## a 5-atom Zn cluster on monolayer MoS2, lowest form found, unreacted with the surface
rev-vdW-DF2 results
remark: the same calculation in r2SCAN+rVV10 missed its lab check; a larger cell may hold a lower, longer shape
energy gain per atom on clustering of isolated adatoms (positive if clustering is favourable): 0.18 eV
detachment energy of one atom to an isolated adatom: 0.29 eV
formation energy per atom with respect to bulk metal: 0.77 eV
binding energy per atom relative to free atoms (positive = bound): 0.34 eV
splitting energy into 3-atom + 2-atom adsorbed clusters: 0.37 eV

## cluster of 4 Co atoms on the clean rutile TiO2(110) surface, best structure from the search, no reaction with the substrate
rev-vdW-DF2 results
remark: the same calculation in r2SCAN+rVV10 missed its lab check; an atom lies within the surface; includes the cost of raising sunken adatoms to the surface; another search's cluster is lower in this method; depends on the slab's thickness
energy gain per atom on clustering of isolated adatoms (positive if clustering is favourable): 0.08 eV

## adsorbed rhenium cluster of 6 atoms on clean TiC(100), best structure from the search, no reaction with the substrate
DFT-PBEsol results
remark: the same calculation in r2SCAN+rVV10 missed its lab check
energy gain per atom on clustering of isolated adatoms (positive if clustering is favourable): 1.60 eV
detachment energy of one atom to an isolated adatom: 2.71 eV
formation energy per atom with respect to bulk metal: 1.67 eV
binding energy per atom relative to free atoms (positive = bound): 7.12 eV
splitting energy into 4-atom + 2-atom adsorbed clusters: 3.03 eV
splitting energy into 3-atom + 3-atom adsorbed clusters: 4.99 eV

## Mg_3/m-HfO2(-111) (clean surface), best structure from the search, no reaction with the substrate
DFT-PBEsol results
remark: the same calculation in r2SCAN+rVV10 missed its lab check; rests on an intact structure that is metastable against reacting with the surface
energy gain per atom on clustering of isolated adatoms (positive if clustering is favourable): 0.27 eV
detachment energy of one atom to an isolated adatom: 0.74 eV

## Mn_6 cluster on β-Si3N4(10-10) with 4.5 NH2 and 4.5 NH groups per nm², best structure from the search, no reaction with the substrate
HSE06+D3(BJ)//r2SCAN+rVV10 results
remark: the same calculation in r2SCAN+rVV10 missed its lab check; its magnetic state differs between methods
energy gain per atom on clustering of isolated adatoms (positive if clustering is favourable): 0.83 eV
binding energy per atom relative to free atoms (positive = bound): 1.45 eV

## Zn 2-mer on Si(111) with a complete CH3 termination of one CH3 on every top Si atom, best structure from the search, no reaction with the substrate
r2SCAN+rVV10 results
remark: this method missed its lab check
energy gain per atom on clustering of isolated adatoms (positive if clustering is favourable): 0.06 eV
detachment energy of one atom to an isolated adatom: 0.11 eV
formation energy per atom with respect to bulk metal: 1.52 eV
binding energy per atom relative to free atoms (positive = bound): 0.16 eV

## Co cluster (n = 6) deposited on α-cristobalite SiO2(101) with 4.9 Q³ (single) silanols per nm², best structure from the search, no reaction with the substrate
r2SCAN+rVV10 results
remark: this method missed its lab check; may include a change of the surface itself; a much lower form may have been missed; rests on an intact structure that is metastable against reacting with the surface; the flat form may be barely stable, or a saddle; the flat form isn't level
energy gain per atom on clustering of isolated adatoms (positive if clustering is favourable): 1.82 eV
detachment energy of one atom to an isolated adatom: 3.00 eV
binding energy per atom relative to free atoms (positive = bound): 2.66 eV
splitting energy into 4-atom + 2-atom adsorbed clusters: 3.59 eV
splitting energy into 3-atom + 3-atom adsorbed clusters: 4.62 eV

## a 3-atom Mg cluster on Cu(100), lowest form found, unreacted with the surface
DFT-PBEsol results
remark: the same calculation in r2SCAN+rVV10 missed its lab check; a much lower form may have been missed; the program warned about an electronic state
energy gain per atom on clustering of isolated adatoms (positive if clustering is favourable): 0.06 eV
detachment energy of one atom to an isolated adatom: 0.06 eV
formation energy per atom with respect to bulk metal: -0.31 eV
binding energy per atom relative to free atoms (positive = bound): 2.03 eV